First-principles data

When a Si atom (bonded to 4 O) of intact adsorbed Si(OEt)4 on Ru(0001), with a quarter layer of O in hcp hollows (2×2) (coverage 0.99 per nm²) is calculated with RPBE ΔSCF on r²SCAN+rVV10 geometries (remark: not checked against measurements; the hole is probably overscreened in this small cell), the core-level Si 2p3/2 binding-energy shift (relative to Si bonded to 4 O in gaseous Si(OEt)4, after adding the adsorbate-free surface's work function) is 0.47 eV.
When the reaction Si-H* + SiH3Cl → Si-SiH2Cl* + H2 on Si(100)-(2×1):H with one H per dimer atom (1.18 nm² cell, gas at 10 Pa) is calculated with transition-state theory on r²SCAN+rVV10 (remark: this method missed its lab check on sticking probabilities; with estimated vibrations), the log10(A / s⁻¹) for the reaction from the adsorbed state at 250 °C is 12.8 and the common logarithm of the forward reaction rate coefficient (per second, from the adsorbed state) at 250 °C is -5.9.
When Hf0.5Zr0.5O2, tetragonal, S.G. P42/nmc, cation sites 12.5% Sc and 12.5% Ta (stress-free, one quasi-random Hf12Zr12Sc4Ta4O64 cell) is calculated with HSE06 (remark: not checked against measurements; the tetragonal cell is distorted, and is tetragonal only on average), the calculated electronic band gap (counting any defect levels) is 5.54 eV.
We ran HSE06 on a missing oxygen atom (v_O) in hexagonal La2O3 (charge -1, spin 1/2, on the O site with 6 La at a mean 2.73 Å, about C3v symmetry, nucleus: La with 6 O at 2.34 to 2.73 Å, 6.13 Å from the atom with the most spin, mean of 3 alike) (remark: hardly checked against measurements for such a metal; this charge is never the stable one; the defect's images may have set the spin's place; the orbital term is left out, and may be large; the isotropic part lacks core polarization) and found that its ¹³⁹La A-tensor principal component (smallest in magnitude) is -6.35 MHz, its lanthanum-139 principal hyperfine constant A_2 (second largest in magnitude) is -6.78 MHz and its principal ¹³⁹La hyperfine coupling of largest magnitude is -8.75 MHz.
We ran HSE06 on a vanadium atom occupying a silicon lattice site in alpha-quartz SiO2 (charge 0, spin 1/2, about C2 symmetry, nucleus: O with 2 Si at 1.61 Å, 3.99 Å from the atom with the most spin, mean of 2 alike) and found that its principal component of A(¹⁷O) with the smallest absolute value is -0.07 MHz, its intermediate-magnitude principal value of the ¹⁷O hyperfine tensor is -0.21 MHz, its oxygen-17 hyperfine interaction tensor eigenvalue farthest from zero is -0.66 MHz and its core spin-polarisation contribution to A_iso(¹⁷O) is -0.07 MHz.
When the reaction Al(N(CH3)2)3* + RuCl2(CO)3* → Al(N(CH3)2)3Cl* + RuCl(CO)3* on Al-terminated RuAl(100) is calculated with r²SCAN+rVV10//rev-vdW-DF2 (remark: this method puts whole depositions too far uphill), the Δ_rE for separately adsorbed species is -0.93 eV.
We ran HSE06-D3(BJ)//r²SCAN+rVV10 on the reaction Cl* + H* → HCl(g) (recombinative desorption) at two bonded surface atoms (Si-Cl and C-H) on otherwise H-saturated 4H-SiC(11-20) (1.07 nm² cell) (remark: r2SCAN+rVV10 missed its lab check on barriers; no saddle was found) and found that its energy barrier is 4.14 eV.
When a Si dangling bond (backed by three Si) (charge +1; 1.0 Å into the Si from the interface; nearest its centre are Si at 0.0 Å, Si at 2.3 Å and Si at 2.3 Å) in a stack of Si(001)–HfSiO4 interface is calculated with PBEsol on HSE06 geometries (remark: atoms' shifts narrowly missed their lab check; one small model of the interface), the initial-state Si 2p XPS shift produced by the defect at a single atomic site 0.0 Å from its center is 1.39 eV, the defect-induced Si 2p BE shift without final-state effects (one atom 2.3 Å from the defect center, lower signed value of the 2 site types there) is 0.50 eV, the defect-induced ΔE_B(Si 2p) (initial state, one atom 2.3 Å from the defect center, higher of 2 distinct values there) is 0.56 eV, the initial-state Si 2p XPS shift produced by the defect at a single atomic site 2.4 Å from its center is 0.42 eV, the defect-induced initial-state Si 2p binding-energy shift averaged over 2 atoms 3.1 Å from the defect center is 0.47 eV and the initial-state O 1s XPS shift produced by the defect at a single atomic site 3.2 Å from its center is 0.28 eV.
When gaseous CF3CHO (name: trifluoroacetaldehyde) is calculated with PBE0-D3(BJ)//ωB97X-D3(BJ) (remark: not checked against measurements), the first VDE of the corresponding monoanion is 1.25 eV.
When the gas-phase dissociation GaCl2(Me-amd)⁺ → GaCl2 + Me-amd⁺ (rearranged) (Me-amd: N,N'-dimethylacetamidinato) is calculated with ωB97M-V//ωB97X-D3(BJ) (remark: not checked against measurements), the ΔE_diss(0 K) is 4.06 eV.
We ran rev-vdW-DF2//r²SCAN+rVV10 on the reaction Ru(dmbd)(CO)3 → Ru(dmbd)(CO)2* + CO (Ru(dmbd)(CO)3 = tricarbonyl(2,3-dimethylbutadiene)ruthenium) at a full inhibitor layer of acetylacetone (enol) (bound by Hacac + NH2* → C5H7O2* + NH3; 3.4 per nm²) on amorphous Si3N4, surface groups: 4.3 NH2/nm² + 4.3 NH/nm² (1.16 nm² cell) (remark: not checked against measurements; a structure isn't fully relaxed; from a constrained structure, not a true saddle; its edge-sharing tetrahedra may be unusually reactive; one patch of a glass that a learned potential made; the slab has a lower form) and found that its apparent barrier (transition state vs. separated reactants) is 7.27 eV, its activation energy E_a referenced to the adsorbed state is 7.80 eV and its shift of the transition-state energy by the inhibitor, inhibited less uninhibited surface, each at its best site is 6.23 eV.
When the reaction Mo(NMe2)4 → C8H23MoN4* + H* (by C-H scission; Mo(NMe2)4 = tetrakis(dimethylamido)molybdenum) on clean cobalt (0001) surface (0.84 nm² cell, gas at 10 Pa) is calculated with transition-state theory on r²SCAN+rVV10 (remark: this method missed its lab check on sticking probabilities; crowded by its periodic images; with estimated vibrations), the log10(net TOF / s⁻¹) at 150 °C, without competing reactions is 4.2, the log10(net TOF / s⁻¹) at 250 °C, without competing reactions is 4.1, the log10(net TOF / s⁻¹) at 350 °C, without competing reactions is 4.1 and the log10(net TOF / s⁻¹) at 450 °C, without competing reactions is 4.1.
When MgZn2-type ZrRu2 (r2SCAN structure) is calculated with r²SCAN + Boltzmann transport with a constant mean free path (remark: this method missed its lab check; the mean Hall coefficient's sign depends on the scattering that is assumed; the bands' parts of the mean Hall coefficient nearly cancel, so unequal scattering could change even its sign), the normal Hall coefficient at 295 K (low field along a, negative for n-type conduction) is 1.36 ×10⁻¹⁰ m³/C, the R_H (ordinary, B → 0, B ∥ c, T = 295 K, negative if electron-like) is -1.80 ×10⁻¹⁰ m³/C and the direction-averaged ordinary low-field Hall coefficient R_H at 295 K (negative for electrons) is 0.308 ×10⁻¹⁰ m³/C.
When a regular Hf-O bond near the interface of orthorhombic Hf0.5Zr0.5O2(100) on amorphous SiO2 (0.2 Å into the orthorhombic Hf0.5Zr0.5O2 from interface 1, total charge 0, reaction: Hf-O + H2 → Hf-H + H-O) is calculated with HSE06 (remark: one path at one site in one model; not checked against measurements), the barrier for the forward reaction is 2.28 eV, the reverse activation energy is 1.88 eV and the total-energy change from initial to final state is 0.40 eV.
We ran ωB97M-V//ωB97X-D3(BJ) on gas-phase Bi(SiH3)⁺ production via e⁻ + Bi(SiH3)2 → Bi(SiH3)⁺ + SiH3 + 2e⁻ (remark: not checked against measurements) and found that its 0 K thermochemical limit for the reaction is 9.56 eV.
We ran PBEsol on rescaled r²SCAN geometries on a free-standing wire, 0.45 nm across and running along [110], of Ir (space group Fm-3m, no. 225) (3 atoms per repeat, 300 K, current along the wire) (remark: not checked against measurements; the relaxation wasn't fully converged; functionals differ widely on its moments) and found that its ballistic Landauer conductance at μ − E_F = -0.2 eV is 3.45 G₀, its ballistic Landauer conductance at μ − E_F = -0.1 eV is 2.86 G₀, its ballistic Landauer conductance at μ − E_F = +0.1 eV is 5.64 G₀ and its ballistic Landauer conductance at μ − E_F = +0.2 eV is 5.33 G₀.
We ran RPBE//rev-vdW-DF2 on the reaction SiH2SiH2* → 2 SiH2* on Si-terminated C49-TiSi2(021) (axes a < c < b) (remark: the saddle has no imaginary mode on a rigid slab; an earlier saddle may be higher) and found that its activation energy (E_a) relative to the adsorbed reactant state is 0.80 eV.
We ran r²SCAN+rVV10 on the reaction HBr(g) → Br(surface) + 1/2 H2(g) on initially clean Cu(100) after adsorption of 7.9 Br atoms per nm² (1.01 nm² cell) (remark: this method missed its lab check) and found that its average reaction energy from zero to this coverage is -1.68 eV.
When one impact of a neutral 14 eV Ar atom on C(0001) (graphite) (incident at 60° from the normal, on a line that passes 1.38 Å from C at the top and 1.31 Å from C at the top, slab at 0 K) is calculated with PBEsol molecular dynamics (remark: not checked against measurements; one trajectory, not a mean), the number of broken bonds remaining in the slab is 0.00.
When scandium and niobium co-doped HfO2, monoclinic P21/c polymorph, 3.12% and 3.12% of cation sites respectively (stress-free, one quasi-random Hf30ScNbO64 cell) is calculated with HSE06 on r²SCAN+rVV10 geometries (remark: not checked against measurements), the energy relative to the polar orthorhombic Pca2_1 phase is -69.6 meV per formula unit.
When the aqueous cleavage of the Si-O bond of Si(C2H5)(OH)2-OSiH3 (a cluster model of a low-k film or a silane's monolayer) by acid hydrolysis with H3O⁺ (3 further explicit waters, etchant at 1 mol/L, associative path) is calculated with r²SCAN-D4/SMD//B3LYP-D4 (remark: this method missed its lab check; probably too high, as the hydronium must stay beside the bond), the free energy of the pre-reaction complex with respect to the isolated reactants at 25 °C is 26.5 kJ mol⁻¹, the G(TS1) − ΣG(isolated reactants) at 25 °C (Si–O bond formation and 2 H transfers) is 88.4 kJ mol⁻¹, the G_rel of the intermediate (adduct, 25 °C, separated reactants as reference) is 87.9 kJ mol⁻¹, the ΔG_TS2 (Si-O breaking + H transfer, T = 25 °C, relative to the free reactants) is 86.2 kJ mol⁻¹ and the ΔG_PC relative to isolated reactants (T = 25 °C) is 46.5 kJ mol⁻¹.
When single Cd atom on freestanding pristine monolayer InSe is calculated with HSE06+rVV10 on r²SCAN+rVV10 geometries (remark: not checked against measurements), the energy barrier for passing through the monolayer from the landing site is 1.66 eV.
When a free-standing 0.62 nm thick (111) film of NiSi2 (space group Fm-3m) (6 atomic layers, both faces Si-terminated and cut 0.78 Å above the next Ni layer, with 8 O atoms/nm² adsorbed in an ordered layer on the top face, 300 K, current along [10-1], by projection on atomic spheres) is calculated with r²SCAN, the G_layer/G_total (ballistic, layer 6 from the top, Si) is 16.9 %.
When an O atom (neighbours Ga at 1.83 Å (which has 3 O), Ga at 1.84 Å (4 O), Zn at 2.05 Å (4 O); 3.64 Å from the defect) at an O vacancy (charge +1; the missing O was bonded to 1 In, 1 Ga and 2 Zn; nearest metals Zn at 2.2 Å, Ga at 2.3 Å, In at 2.5 Å, Zn at 2.7 Å and Zn at 2.9 Å) in amorphous indium gallium zinc oxide with an atomic ratio of In:Ga:Zn = 1:1:2 is calculated with HSE06 on r²SCAN geometries (remark: not checked against measurements; a learned potential made the glass; this form is never the stable one in HSE06), the one-third of the trace of the ¹⁷O hyperfine tensor is -62.5 MHz, the smallest-magnitude ¹⁷O A-tensor principal component is -45.5 MHz, the intermediate-magnitude principal value of the ¹⁷O hyperfine tensor is -46.0 MHz and the oxygen-17 principal hyperfine parameter A of largest magnitude is -96.0 MHz.